{"compound": "CoCuAl", "space_group": "P3m1", "method": "GGA-PBE", "mean density of states in a window of roughly ±0.2 eV centred on E_F [states/eV per atom]": 0.872, "⟨v_F⟩ [10⁵ m/s]": 2.505, "spin polarization P close to the Fermi level [%]": -51.96, "largest local spin magnetic moment μ_spin [μ_B]": 1.176}
{"compound": "Pt2AuSn", "space_group": "Fm-3m", "method": "r²SCAN", "mean density of states in a window of roughly ±0.2 eV centred on E_F [states/eV per atom]": 0.414, "⟨v_F⟩ [10⁵ m/s]": 9.567}